{"formula": "stannite-type Cu2ZnSnS4", "case": "Rh(Zn), site fraction 1/4", "xc": "LDA", "remark": "doubtful: it includes the strain energy of another functional's geometry", "substitution energy E_sub [eV]": 1.92}
{"formula": "Sr3Mg2Cu2As4", "sg": "P-3m1", "case": "Ca substituting for Mg, 1 in 8", "xc": "vdW-DF3-opt2", "remark": "doubtful: it includes the strain energy of another functional's geometry", "substitution energy E_sub [eV]": -0.12}
{"formula": "ScGaMgO4", "sg": "R3m", "case": "Al(Mg), site fraction 1/4", "xc": "r²SCAN", "substitution energy E_sub [eV]": 0.47}
{"formula": "Ru5Sn7", "sg": "I4mm", "case": "Si(Sn) (site 3 of 3), site fraction 1/21", "xc": "LDA", "remark": "doubtful: it includes the strain energy of another functional's geometry", "substitution energy E_sub [eV]": -0.17}
{"formula": "AgH3NBr", "sg": "P21/m", "case": "P substituting for N, 1 in 12", "xc": "HSE06", "substitution energy E_sub [eV]": 1.32}
{"formula": "LaScCu4", "sg": "Cmmm", "case": "Fe(Cu), site fraction 1/16", "xc": "N12", "remark": "doubtful: it includes the strain energy of another functional's geometry", "substitution energy E_sub [eV]": 0.93}
{"formula": "BaCu2O2", "sg": "I41/amd", "case": "Mn(Cu), site fraction 1/12", "xc": "HSE06", "substitution energy E_sub [eV]": -0.20}
{"formula": "Ta2NbVN4", "sg": "Pmm2", "case": "P(N) (next to 1 Nb, 3 Ta and 2 V), site fraction 1/16", "xc": "r²SCAN", "substitution energy E_sub [eV]": 2.72}
{"formula": "LaAg8Cu4", "sg": "C2/m", "case": "Pt(Ag) (14-fold site), site fraction 1/16", "xc": "HSE06", "substitution energy E_sub [eV]": -0.79}
{"formula": "PdSe6Br2", "sg": "P-1", "case": "S substituting for Br, 1 in 6", "xc": "LDA", "remark": "doubtful: it includes the strain energy of another functional's geometry", "substitution energy E_sub [eV]": 1.10}
{"formula": "HgSnBi2", "sg": "Fm-3m", "case": "Ga(Sn), site fraction 1/8", "xc": "HSE06", "remark": "doubtful", "substitution energy E_sub [eV]": -0.20}
{"formula": "L12 Pt3Ag", "case": "Si(Ag), site fraction 1/8", "xc": "HSE06", "substitution energy E_sub [eV]": -1.54}
{"formula": "NaBa4B3N6", "sg": "Im-3m", "case": "P(N), site fraction 1/12", "xc": "optB86b-vdW", "remark": "doubtful: it includes the strain energy of another functional's geometry", "substitution energy E_sub [eV]": 1.76}
{"formula": "Mg4La2PtCu", "sg": "Amm2", "case": "Co substituting for Cu, 1 in 4", "xc": "PBEsol", "substitution energy E_sub [eV]": 0.19}
{"formula": "AgCd2GaSe4", "sg": "Pm", "case": "Al(Ga), site fraction 1/4", "xc": "PBEsol", "substitution energy E_sub [eV]": -0.62}
{"formula": "KTaO3", "sg": "Pm-3m", "case": "Se substituting for O, 1 in 24", "xc": "MACE-MPA-0 (machine-learned potential)", "substitution energy E_sub [eV]": 5.62}
{"formula": "MgHfPd2", "sg": "Fm-3m", "case": "Mn(Hf), site fraction 1/8", "xc": "PBEsol", "substitution energy E_sub [eV]": 1.37}
{"formula": "Zr4NiSn", "sg": "P4/mcc", "case": "Sb(Sn), site fraction 1/4", "xc": "mBEEF", "remark": "doubtful: it includes the strain energy of another functional's geometry", "substitution energy E_sub [eV]": -0.55}
{"formula": "YBiO2I2", "case": "Se(I) (next to 1 Bi, 4 I, 4 O and 4 Y) in a sheet, site fraction 1/8", "xc": "PBEsol", "substitution energy E_sub [eV]": 2.04}
{"formula": "TiGeTe4", "sg": "Cmc21", "case": "Se(Te) (site 4 of 4), site fraction 1/24", "xc": "rev-vdW-DF2", "remark": "doubtful: it includes the strain energy of another functional's geometry", "substitution energy E_sub [eV]": -0.36}
{"formula": "pyrite-type MgO2", "case": "Ca(Mg), site fraction 1/16", "xc": "rev-vdW-DF2", "remark": "doubtful: it includes the strain energy of another functional's geometry", "substitution energy E_sub [eV]": -0.28}
{"formula": "Hf4TaSe10", "sg": "P-1", "case": "La(Hf) (site 1 of 2), site fraction 1/8", "xc": "PET-MAD-S 1.6 (machine-learned potential)", "remark": "doubtful: it includes the strain energy of another functional's geometry", "substitution energy E_sub [eV]": -0.21}
{"formula": "CaCu4P2", "sg": "R-3m", "case": "Si(P), site fraction 1/8", "xc": "MS-PBEl", "remark": "doubtful: it includes the strain energy of another functional's geometry", "substitution energy E_sub [eV]": 0.72}
{"formula": "La2Zn3Ga4Sn", "sg": "C222", "case": "Li substituting for Ga (site 2 of 3), 1 in 12", "xc": "MACE-MPA-0 (machine-learned potential)", "substitution energy E_sub [eV]": 0.38}
{"formula": "SnSe5", "sg": "C2/m", "case": "Si(Sn), site fraction 1/6", "xc": "PET-OMat-S (machine-learned potential)", "remark": "doubtful: it includes the strain energy of another functional's geometry", "substitution energy E_sub [eV]": 0.08}
{"formula": "KAsS3", "sg": "P1", "case": "Se substituting for S (2-fold site), 1 in 18", "xc": "r2SCAN+D3(BJ)", "substitution energy E_sub [eV]": 0.22}
{"formula": "CrTa2NbC4", "sg": "R3m", "case": "Mn substituting for Nb, 1 in 4", "xc": "PBEsol", "substitution energy E_sub [eV]": 2.28}
{"formula": "La6AuAg", "sg": "C2/m", "case": "Li(Ag), site fraction 1/4", "xc": "PBEsol", "substitution energy E_sub [eV]": 0.50}
{"formula": "SnGe2Si4", "sg": "P1", "case": "Tl(Sn) (next to 1 Ge, 1 Si and 2 Sn), site fraction 1/4", "xc": "SCAN", "remark": "doubtful: it includes the strain energy of another functional's geometry", "substitution energy E_sub [eV]": 0.18}
{"formula": "CdB2GeO6", "sg": "R-3", "case": "Sb(Cd), site fraction 1/4", "xc": "MACE-MPA-0 (machine-learned potential)", "substitution energy E_sub [eV]": 1.18}
{"formula": "Hf6RuIn2", "sg": "P-62m", "case": "Ag(In), site fraction 1/6", "xc": "HSE06", "substitution energy E_sub [eV]": 1.24}
{"formula": "SrBi2O6", "sg": "P-31m", "case": "S(O), site fraction 1/18", "xc": "r²SCAN", "substitution energy E_sub [eV]": 1.98}